AgAuBi₆ (#148) was studied in r2SCAN+rVV10, where its reflectance at a wavelength of 450 nm equals 72 %, its reflectance at a wavelength of 550 nm equals 73 %, its reflectance at a wavelength of 633 nm equals 74 % and its reflectance at a wavelength of 650 nm equals 74 %.

Within r²SCAN, Y₂Ga₂Al (#71) is found to have a Bader volume averaged over Y sites of 17.5 Å^3, a Bader volume averaged over Ga sites of 27.8 Å^3 and a Bader volume averaged over Al sites of 18.4 Å^3.

YRhH₃ (#63) was studied in r²SCAN, where its PDOS(EF) of yttrium 4d orbitals per eV per atom of Y equals 0.18, its PDOS(EF) of rhodium 4d orbitals per eV per atom of Rh equals 0.22 and its PDOS(EF) of hydrogen 1s orbitals per eV per atom of H equals 0.021.

Within r²SCAN, Ba₃Np₂PuO₉ (#12) is found to have a spacing between the uppermost valence band and the next one of like spin of 0.00 eV.

CuMg₂Nb₂O₈ (#15) was studied in r²SCAN (remark: elastically unstable), where its elastic constant C44 equals 11.6 GPa, its elastic constant C55 equals 62.6 GPa, its elastic constant C66 equals -20.7 GPa, its elastic constant C15 equals 23.8 GPa, its elastic constant C25 equals 6.6 GPa and its elastic constant C35 equals 37.9 GPa.

Within r²SCAN, CaPd₂PtB (#123) is found to have a ⟨q_Bader⟩(Ca) of 1.42 e, a ⟨q_Bader⟩(Pd) of -0.35 e, a ⟨q_Bader⟩(Pt) of -0.80 e and a ⟨q_Bader⟩(B) of 0.08 e.

Cs₂MnFe(CN)₆ (#225) was studied in r²SCAN, where its avg. spin mag. moment per Mn (own + induced) equals 5 μ_B.

Within r2SCAN+rVV10, C10H12N2O11S2U (P-1) is found to have a cell volume per atom of 10.5 A^3/atom.

Sc6P5S (C2/m) was studied in r²SCAN, where its elastic constant C44 equals 85.1 GPa, its elastic constant C55 equals 84.8 GPa, its elastic constant C66 equals 73.0 GPa, its elastic constant C15 equals -16.6 GPa, its elastic constant C25 equals 16.8 GPa and its elastic constant C35 equals 0.0 GPa.

Within r2SCAN+rVV10, CdSiSb2 (I-42d) is found to have an n-type DOS effective mass of 0.057 mₑ, a conduction band effective density of states Nc at 300 K of 3.4e+17 cm^-3, an energy distance from the lowest conduction band to the next of 0.38 eV, a hole eff. mass of 0.22 mₑ, a hole DOS effective mass of 0.24 mₑ and an effective density of states in the valence band at 300 K of 3e+18 cm^-3.

Within r²SCAN, Zn(N₃)₂ (#5) is found to have a bulk modulus K of 20 GPa.

Within r2SCAN+rVV10, C₅H₁₂N₂O₃ (#13) is found to have a N 2p orbital occupancy per atom of 4.2 and a mean energy of the filled nitrogen 2p states measured from the valence band edge of -4.75 eV.

MnCoZn₂ (#139) was studied in r²SCAN, where its density of electronic states at εF equals 0.32 per eV per atom.

Within r2SCAN+U, Ba₃Fe₂TiO₉ (#164) is found to have an electric field gradient Vzz at Fe of 0.06 ×10²¹ V/m², a ηQ(Fe) of 0.00, an electric field gradient Vzz at Ti of -0.10 ×10²¹ V/m², a ηQ(Ti) of 0.00, an abs(CQ) for Ti of 0.572 MHz and a highest Ti NQR frequency of 0.123 MHz.

Within r²SCAN, ZnAl2S4 (Pm) is found to have a ⟨q_Bader⟩(Zn) of 0.96 e, a ⟨q_Bader⟩(Al) of 2.34 e and a ⟨q_Bader⟩(S) of -1.41 e.

V₂Co₂Ir₂ZnAl (#115) was studied in r²SCAN, where its nearest-neighbour bond length d(Ir–Al) equals 2.53 angstrom, its nearest-neighbour bond length d(V–Ir) equals 2.53 angstrom, its nearest-neighbour bond length d(Co–Zn) equals 2.54 angstrom and its nearest-neighbour bond length d(V–Co) equals 2.54 angstrom.